Calculated properties

compound, space group, case, functional, remark, result
cleavage of adsorbed Si2Cl6 into adsorbed SiCl2SiCl3 and one Cl adatom on the Si-terminated (021) face of TiSi2 in the C49 structure (lattice constants ordered a < c < b), -, -, optB88-vdW//rev-vdW-DF2, the same calculation in rev-vdW-DF2 missed its lab check, "ETS − EIS, with the adsorbed reactant as initial state 0.50 eV; transition-state energy referenced to the vapour-phase reactant -0.14 eV"
amorphous form of InGaZnO4, -, "O atom (neighbours Ga at 1.87 Å (which has 4 O), In at 2.07 Å (5 O), In at 2.13 Å (4 O); 3.26 Å from the defect) at an O vacancy (charge 0; the missing O was bonded to 2 In and 1 Ga; nearest metals In at 1.9 Å, In at 1.9 Å, Ga at 3.0 Å, In at 3.1 Å and Ga at 3.5 Å)", HSE06 ΔSCF on r2SCAN geometries, not checked against measurements; a learned potential made the glass, XPS chemical shift ΔEb of the O 1s level relative to its mean in the defect-free film -0.46 eV
amorphous In-Ga oxide (In:Ga = 1:2), -, "Ga atom (bonded to 5 O; 2.66 Å from the defect) at interstitial H (charge -1; as a hydroxyl; nearest metals Ga at 2.5 Å, In at 2.6 Å, Ga at 2.7 Å, In at 2.7 Å and In at 3.5 Å)", r2SCAN meta-GGA, "such values missed their lab check; a learned potential made the glass; metals trap two of the electrons, and in HSE06 such forms are almost never as stable as charge +1; includes a lasting rearrangement of the glass", NQCC C_Q for Ga-71 12.7 MHz; ηQ 0.80
gas-phase dissociation AlMe(NCO)⁺ → Al(NCO) + CH3⁺, -, -, ωB97M-V//ωB97X-D3(BJ), not checked against measurements, dissociation energy at 0 K 4.45 eV
Si DB backed by three C atoms near the 4H-SiC(0001)/Al2O3 interface, -, "0.9 Å into the 4H-SiC from interface 1, the Si face, (0001), of 4H-SiC against Al2O3, total charge +1, reaction: among the atoms of Si-H + H in a bond of the channel, a step that breaks C-H, Si-H and Al-O and forms O-H", HSE06 hybrid DFT, one path at one site in one model; an end point may not be fully relaxed; not checked against measurements, "energy of the initial state relative to the neutral dangling bond alone, H2 in the gas and a hole at the valence edge of 4H-SiC -1.16 eV"
clean (110) surface of RuAl, -, "surface Ru atom (bonded to 6 Al and 4 Ru, and to 2 C of the adsorbate; 0.2 Å above the adsorbate-free surface's top heavy atom; one of 2 alike) beside reacted Cr(CO)6 (split into C5CrO5 (on Al and Ru) and CO (on Al and Ru)), coverage = 1.00/nm2", RPBE ΔSCF on r2SCAN+rVV10 geometries, "its lab check passed, but had no case like this; other products may be lower", Ru 3d5/2 core-level shift with respect to the substrate line 0.48 eV
LiB, P63/mmc, r2SCAN structure, LAK + Boltzmann transport with a constant relaxation time, the same calculation in r2SCAN missed its lab check on Hall coefficients for a constant mean free path; the lattice has imaginary phonons at 295 K in one or more functionals; the mean Hall coefficient's sign depends on the scattering that is assumed; so anisotropic that a polycrystal's value can lie far from the mean, "low-field ordinary Hall constant at 295 K for a field applied along the a direction (positive if hole-like) 1.22 ×10⁻¹⁰ m³/C; low-field ordinary RH (295 K, H ∥ c) 8.09 ×10⁻¹⁰ m³/C; directional mean of the ordinary Hall coefficient for ωcτ ≪ 1 at 295 K (RH < 0 for electrons) 3.51 ×10⁻¹⁰ m³/C"
gaseous Ru(CO)4(NH3), -, name: amminetetracarbonylruthenium, binary-encounter-Bethe (BEB) theory on Hartree-Fock orbitals with an ωB97M-V threshold, not checked against measurements; Hartree-Fock's electronic state may differ from DFT's, total electron impact ionisation cross-section at 50 eV 16.5 Å²; total electron impact ionisation cross-section at 70 eV 18.3 Å²; total electron impact ionisation cross-section at 100 eV 18.6 Å²; total electron impact ionisation cross-section at 200 eV 15.8 Å²; total electron impact ionisation cross-section at 500 eV 9.77 Å²; total electron impact ionisation cross-section at 1000 eV 6.06 Å²